Simulation summary

formula  case  theory  remark  lower limit of log10 of the uptake rate on TiN(100) over that on SiO2 (150 °C)  upper limit of log10 of the uptake rate on TiN(100) over that on SiO2 (150 °C)
pristine TiN(100) against an amorphous SiO2 surface carrying 4.1 OH groups per nm²  initial uptake of (2,4-dimethylpentadienyl)(ethylcyclopentadienyl)ruthenium after the inhibitor acetylacetone (enol) (100 Pa; a layer with a one-molecule gap in each cell wherever it stays), precursor pressure of 10 Pa  transition-state theory on rev-vdW-DF2//r²SCAN+rVV10 (no better than guessing on published processes)  this method missed its lab check on sticking probabilities; first steps on ideal surfaces, not a film's selectivity; one patch of a glass that a learned potential made; the limits are for a further step that takes 1 s or no time; the slab has a lower form; this approach missed its lab check on selectivity; uptake on SiO2 is rough; uptake on TiN(100) may be too low  -64.0  -54.6